{"formula": "Al self-adatom on fcc Al(331)", "case": "ideal cut", "xc": "RPBE", "remark": "the same calculation in r2SCAN missed its lab check", "migration barrier parallel to [-110] [eV]": 0.39, "total diffusion barrier along [-110] (formation energy plus migration barrier) [eV]": 0.60, "migration barrier perpendicular to [-110] [eV]": 0.68, "overall activation energy of diffusion transverse to [-110] (formation and migration combined) [eV]": 0.89}
{"formula": "A-type La2O3", "case": "Al substituting for La, charge +1, spin 1/2, about Cs symmetry, nucleus: O with 4 La at 2.38 to 2.44 Å, 2.96 Å from the atom with the most spin, mean of 2 alike", "xc": "DD-PBE0 on HSE06 geometries", "isotropic part of the ¹⁷O hyperfine tensor [MHz]": -2.05, "¹⁷O anisotropic hfi parameter (A∥ − a)/2 [MHz]": -3.53, "oxygen-17 quadrupole coupling constant (QCC) [MHz]": -0.59, "net unpaired spin inside the atomic Voronoi polyhedron [electrons]": 0.018}
{"formula": "monoclinic HfO2", "sg": "P21/c", "case": "Os on Hf's site, net spin 2 μB at charge +2 and 3 μB at charge +1", "xc": "HSE06 + one-dimensional multiphonon theory", "remark": "a lower electronic state was found; the carrier changes its orbital on the way; the host also self-traps holes; from an extrapolated curve; other routes probably dominate; such values missed their lab check badly, and real capture can be far faster", "hole capture cross section by direct multiphonon emission at 300 K for the defect in charge state +1 [cm²]": 1.5e-18, "hole capture cross section by direct multiphonon emission at 150 K for the defect in charge state +1 [cm²]": 2.4e-19, "hole capture cross section by direct multiphonon emission at 450 K for the defect in charge state +1 [cm²]": 3.1e-18, "direct multiphonon rate coefficient for hole capture at T = 300 K into the defect with initial charge q = +1 [cm³/s]": 9.8e-12, "local Arrhenius activation energy of the cross-section for capturing a hole at charge +1, near 300 K [eV]": 0.05}
{"formula": "lone iridium adatom on suspended monolayer 1H-WS2 with one oxygen dopant replacing an S atom of the upper face", "xc": "HSE06+rVV10 on r2SCAN+rVV10 geometries", "remark": "not checked against measurements", "permeation barrier through the sheet from the upper side, relative to the adsorption site where the atom lands [eV]": 2.73, "crossing barrier from the lower face to the upper face, with the landed adatom as initial state [eV]": 3.25}
{"formula": "rock salt AlN with Ca on 8.33% of the cation sites and Ti on 8.33% of the cation sites", "case": "stress-free, one quasi-random Al40Ca4Ti4N48 cell", "xc": "r2SCAN", "remark": "the same calculation in r2SCAN+rVV10 missed its lab check", "energy above the wurtzite phase [meV per formula unit]": 298.1}
{"formula": "gaseous Rh(CO)(NO)", "case": "name: carbonyl(nitrosyl)rhodium", "xc": "binary-encounter-Bethe (BEB) theory on Hartree-Fock orbitals with an ωB97M-V threshold", "remark": "not checked against measurements; its ionization threshold is unsure; Hartree-Fock's electronic state may differ from DFT's", "maximum total electron ionization cross section σ_max [Å²]": 10.9, "energy of the electron-impact ionisation cross-section maximum [eV]": 90}
{"formula": "gaseous Ge(vinyl)3", "case": "name: trivinylgermanium", "xc": "ωB97M-V without VV10//ωB97X-D3(BJ)", "electric dipole moment [D]": 0.47}
{"formula": "reaction [Si(C6H5O2)2(OH)2](aq) ⇌ [Si(C6H4O2)2(OH)]⁻(aq) + H2O + H⁺(aq)", "case": "ligand, in any protonation state: catecholate", "xc": "LC-ωPBE-D3(BJ)/SMD//B3LYP-D4 with no outer waters and a literature proton hydration energy", "remark": "the same calculation in ωB97M-V/SMD missed its lab check; the method's mean absolute error on like measurements is 4.1 log units", "−log Ka at 25 °C": -1.5}
{"formula": "AlSb", "case": "B substituting for Sb, charge -2, no free-carrier scattering, 1e20 defects/cm³", "xc": "PBEsol (partly with r2SCAN force constants) + T-matrix and Boltzmann transport", "remark": "the same calculation in r2SCAN missed its lab check on dopants that give free carriers; the defect's scattering is probably a little low", "average phonon-defect scattering rate at 0.5 THz [ns⁻¹]": 0.087, "average phonon-defect scattering rate at 1 THz [ns⁻¹]": 1.7, "average phonon-defect scattering rate at 1.5 THz [ns⁻¹]": 19, "average phonon-defect scattering rate at 2 THz [ns⁻¹]": 88, "average phonon-defect scattering rate at 3 THz [ns⁻¹]": 190}
{"formula": "an antiparallel bilayer of PtS2 in AbC AcB stacking", "case": "under a vertical pressure of 4 GPa, sites lettered from the bottom, anions in capitals", "xc": "optB86b-vdW", "remark": "not checked against measurements; sensitive to the choice of valence shells", "vdW gap d_vdW (atomic plane to atomic plane) [Å]": 2.454}
{"formula": "Mo(110) surface with a 1/2 ML (2×1) oxygen overlayer in threefold sites", "case": "C atom (bonded to 3 H and O; C-O 1.45 Å; one of 2 alike) of intact adsorbed Hf(OMe)4, coverage 0.89 per nm²", "xc": "RPBE ΔSCF on r2SCAN+rVV10 geometries", "remark": "not checked against measurements", "core-level C 1s binding-energy shift (relative to C bonded to 3 H and O in gaseous Hf(OMe)4, after adding the adsorbate-free surface's work function) [eV]": -1.18}
{"formula": "gas-phase dissociative ionization e⁻ + GaF3(py) → GaF3 + pyridine⁺ + 2 e⁻", "case": "py: pyridine", "xc": "ωB97M-V//ωB97X-D3(BJ)", "remark": "not checked against measurements", "thermochemical reaction threshold ΔE(0 K) [eV]": 10.84}
{"formula": "the gas-phase reaction Mo3F15 → 3 MoF5", "xc": "optB88-vdW//PBE0-D3(BJ)", "remark": "not checked against measurements; a ground state's spin is unsure", "Δ_dissH(298 K) [kJ/mol]": 219.1}
{"formula": "MgO", "case": "Zr substituting for Mg, in its lowest form at each charge", "xc": "HSE06", "remark": "the supercell may bias an open shell's anisotropy; not checked against measurements", "lowest of the three principal elastic dipole components, charge +1, Fermi level pinned to the VBM (positive = lattice dilation) [eV]": 7.7, "median eigenvalue of Pij for q = +1 and EF = Ev (positive = lattice expansion) [eV]": 10.7, "P1 in the +1 charge state for EF = Ev (elastic dipole principal values ordered P1 ≥ P2 ≥ P3, positive for dilatation of the crystal) [eV]": 10.7}
{"formula": "the reaction CH3OH* + Cl* → CH3O* + HCl* on Rh(111) precovered with 6.0 Cl per nm²", "case": "1.01 nm² cell", "xc": "rev-vdW-DF2", "remark": "this method missed its lab check on clean surfaces' barriers; the clean surface's value is doubtful", "transition-state destabilization relative to the clean surface, both energies referenced to the gas (positive = less stable) [eV]": 0.58}
{"formula": "RuAl", "sg": "Pm-3m", "case": "N bound to the Ru vacancy, N next to 2 Al and 3 Ru", "xc": "r2SCAN", "Bader charge on N [e]": -1.67, "volume of the N atom's Bader basin [Å^3]": 11.2}